Computed values

crystal  symmetry  functional  result
LaMg2Zn2Ga2  R-3m  r2SCAN  field gradient Vzz (La) 1.51 ×10²¹ V/m²; field gradient's asymmetry (La) 0.00; quadrupole coupling size (La) 7.52 MHz; highest NQR line (La) 1.61 MHz; field gradient Vzz (Mg) -0.28 ×10²¹ V/m²; field gradient's asymmetry (Mg) 0.00
AgAu12In6  P-1  r2SCAN  field gradient Vzz (Ag) 2.95 ×10²¹ V/m²; field gradient's asymmetry (Ag) 0.05
U2MnCo3Si4  P-4m2  r2SCAN  field gradient Vzz (Mn) -2.94 ×10²¹ V/m²; field gradient's asymmetry (Mn) 0.08; quadrupole coupling size (Mn) 23.5 MHz; highest NQR line (Mn) 7.04 MHz
TiRhAu  Imm2  r2SCAN  field gradient Vzz (Ti) 2.33 ×10²¹ V/m²; field gradient's asymmetry (Ti) 0.67; quadrupole coupling size (Ti) 13.9 MHz; highest NQR line (Ti) 2.84 MHz; field gradient Vzz (Rh) -12.2 ×10²¹ V/m²; field gradient's asymmetry (Rh) 0.32